{"compound": "tetragonal Tl₄Cu₃O₄Br₂", "space_group": "#123", "method": "r2SCAN+rVV10", "calculated energy band gap [eV]": 0.00}
{"compound": "monoclinic Ag₃NiF₆", "space_group": "#14", "method": "r2SCAN+U", "ΔH_f [eV atom⁻¹]": -1.56}
{"compound": "LaInSb2", "space_group": "P4/nmm", "method": "DFT-r2SCAN", "ΔH_f [eV atom⁻¹]": -0.70}
{"compound": "tetragonal Ta₂WAu₂", "space_group": "#139", "system": "no spin", "method": "DFT-r2SCAN", "V/N [Å³ per atom]": 17.1}